DFT results

[DFT (PBEsol)] orthorhombic CrPtPdNi (F222, orthorhombic), W-for-Cr substitution, 1 in 8: near-Fermi-level density of states (DOS, window half-width ≈ 0.4 eV) = 1.017 states/eV per atom, DOS spin polarization near EF = 9.37 %, total magnetic moment per cell = 1.445 μ_B, maximum spin magnetic moment on a single atom = 2.500 μ_B
[DFT (PBEsol)] Pd₂InAl, thin (110)-oriented layer, about 9 Å thick, with Ga for the outermost Al: average nearest-neighbor distance = 2.603 Å, thickness between the outermost atoms = 6.827 Å, substituent–host nearest-neighbor distance in the film = 2.621 Å
[DFT (PBEsol)] cubic MgScZrIr (F-43m, cubic) (remark: without LO-TO splitting): highest optical phonon frequency at Γ = 306 cm-1
[r2SCAN meta-GGA] tetragonal CaPtPdGa₂ (P4/nmm, tetragonal), neutral antisite Ga on the Pd sublattice, 30-atom cell: average outward relaxation of the first-neighbor shell around the defect = 0.045 Å, displacement d_max of the most displaced host atom = 0.063 Å
[r2SCANh] orthorhombic Y₂Sc₃InN₆ (Pmm2, orthorhombic): computed width of the largest electronic gap close to EF = 1.500 eV, computed highest occupied to lowest unoccupied eigenvalue gap = 1.500 eV
[HSE06 hybrid DFT] orthorhombic AlVO₄ (aluminum vanadate) (Cmcm, orthorhombic), (110) slab, 9.1 Å film: computed minimum direct energy gap = 2.881 eV
[DFT-LDA] hexagonal MgPbSSe (P-6m2, hexagonal), (11-20) slab, 10.0 Å film: computed minimum direct energy gap = 1.029 eV
[r2SCAN meta-GGA] monoclinic MgC₂O₄ (magnesium oxalate) (P2₁/c, monoclinic), neutral Cu in an interstitial position, 28-atom cell, from the pure elements (remark: doubtful): defect formation enthalpy ΔHf = 3.55 eV
[r2SCAN+D3(BJ)] Ta2WVS8 (P3m1): near-Fermi-level density of states (DOS, window half-width ≈ 0.4 eV) = 0.309 states/eV per atom, DOS spin polarization near EF = -25.99 %, maximum spin magnetic moment on a single atom = 1.006 μ_B
[DFT (PBEsol)] trigonal AuCu₅Sn₄Bi₂ (P3m1, trigonal), Si-for-Bi substitution (next to 6 Cu), 1 in 6: near-Fermi-level density of states (DOS, window half-width ≈ 0.4 eV) = 0.386 states/eV per atom
[r2SCAN+rVV10] NaMnSi₂O₆ clinopyroxene, Ni-for-Mn substitution, 1 in 4 (remark: doubtful: it includes the strain energy of another functional's geometry): substitution energy = 2.48 eV
[HSE06 hybrid DFT] triclinic La₆Ge₃I₅ (P-1, triclinic), Te-for-I substitution (site 2 of 3), 1 in 10: substitution energy = 0.63 eV
[r2SCAN meta-GGA] Zr3MoAl2N2 (P3m1), (11-20) surface, 7.9 Å film: vacuum work function = 3.17 eV
[HSE06 hybrid DFT] monoclinic CaSn₂Se₃ (C2/m, monoclinic), (010) slab, 12.7 Å film: computed minimum direct energy gap = 1.026 eV
[HSEsol] InGa2P2Sb (Imm2): computed minimum direct energy gap = 0.748 eV, harmonic mean of the directional hole effective masses = 0.146 m_e
[HSE12s] tetragonal Ba₂IrGaN (P4/mmm, tetragonal), Sr-for-Ba substitution, 1 in 12: near-Fermi-level density of states (DOS, window half-width ≈ 0.4 eV) = 0.522 states/eV per atom
[BEEF-vdW] InTeS (Cmcm), Bi substituting for Te, 1 in 12 (remark: doubtful: it includes the strain energy of another functional's geometry): substitution energy = 0.31 eV
[DFT-LDA] hexagonal ScPt₂Zn₃ (P6/mmm, hexagonal), neutral Zn vacancy defect, 36-atom cell: near-Fermi-level density of states (DOS, window half-width ≈ 0.4 eV) = 0.467 states/eV per atom
[PET-OMat-S (machine-learned potential)] tetragonal Mo₃Cr (P4/mmm, tetragonal), (110) slab, 6.5 Å film: surface energy per unit area = 2.80 J/m²
[TM] Zr2VTe6, neutral Te vacancy (next to 2 V and 1 Zr) in a sheet, 27-atom cell, from the pure elements (remark: doubtful: it includes the strain energy of another functional's geometry): defect formation enthalpy ΔHf = 1.83 eV
[DFT (PBEsol)] trigonal La₃RhPt₂Sn₃ (P31m, trigonal): near-Fermi-level density of states (DOS, window half-width ≈ 0.4 eV) = 0.421 states/eV per atom
[PBEsol+U] Ag2Cu3F8 (C2/m), (110) surface, 10.2 Å film (remark: doubtful: it includes the strain energy of another functional's geometry): surface energy per unit area = 0.00 J/m²
[vdW-DF2] Hg3SeTe2 (Imm2), (010) surface, 6.8 Å film: IP = 5.28 eV
[r2SCAN+D3(BJ)] monoclinic Bi₂Sb₂SeTe₅ (P2/m, monoclinic): volume per atom = 32.9 Å³ per atom